Calculated properties

Calculations on Hf2CoB2 in Cmmm with r²SCAN yield a quadrupole coupling size (Co) of 6.28 MHz, a highest NQR line (Co) of 1.30 MHz, a field gradient Vzz (B) of 0.27 ×10²¹ V/m², a field gradient's asymmetry (B) of 0.36, a quadrupole coupling size (B) of 0.262 MHz and a highest NQR line (B) of 0.134 MHz. With r2SCAN+rVV10, we obtain for Ca8NiCu2 in No. 12 a quadrupole coupling size (Cu) of 12.1 MHz and a highest NQR line (Cu) of 6.96 MHz. Calculations on Ba2Pd2Sn in No. 71 with r²SCAN yield a quadrupole coupling size (Pd) of 159 MHz, a highest NQR line (Pd) of 46.5 MHz, a field gradient Vzz (Sn) of -9.04 ×10²¹ V/m² and a field gradient's asymmetry (Sn) of 0.24. Calculations on CsRb2Cl3 in No. 164 with r2SCAN+rVV10 yield a quadrupole coupling size (Rb) of 2.34 MHz and a highest NQR line (Rb) of 1.17 MHz. With r²SCAN, we obtain for ScNiIn2 in No. 139 a quadrupole coupling size (Ni) of 0.866 MHz and a highest NQR line (Ni) of 0.433 MHz. With r²SCAN, we obtain for SrNi3Zn2 in No. 191 a quadrupole coupling size (Ni) of 10.4 MHz, a highest NQR line (Ni) of 5.31 MHz, a field gradient Vzz (Zn) of -7.39 ×10²¹ V/m², a field gradient's asymmetry (Zn) of 0.00, a quadrupole coupling size (Zn) of 21.8 MHz and a highest NQR line (Zn) of 6.54 MHz. With r²SCAN, we obtain for La2Ni3AlSn4 in No. 115 a quadrupole coupling size (Al) of 5.22 MHz and a highest NQR line (Al) of 1.57 MHz. Calculations on K2NaUCl6 in P21/c with r2SCAN+U yield a quadrupole coupling size (Na) of 0.277 MHz and a highest NQR line (Na) of 0.146 MHz. Calculations on La2MnRhO6 in No. 12 with r2SCAN+U yield a quadrupole coupling size (Mn) of 29.7 MHz, a highest NQR line (Mn) of 8.81 MHz, a field gradient Vzz (Rh) of -2.13 ×10²¹ V/m² and a field gradient's asymmetry (Rh) of 0.23. Calculations on Rb3Sb2I6Cl3 in No. 164 with r2SCAN+rVV10 yield a quadrupole coupling size (I) of 854 MHz, a highest NQR line (I) of 256 MHz, a field gradient Vzz (Cl) of 11.3 ×10²¹ V/m², a field gradient's asymmetry (Cl) of 0.09, a quadrupole coupling size (Cl) of 22.3 MHz and a highest NQR line (Cl) of 11.2 MHz. With r²SCAN, we obtain for Li2Sc2USe6 in No. 12 a quadrupole coupling size (Sc) of 3.48 MHz and a highest NQR line (Sc) of 0.746 MHz. With r2SCAN+U, we obtain for CsCrUO6 in P21/c a quadrupole coupling size (Cr) of 38.4 MHz and a highest NQR line (Cr) of 19.2 MHz.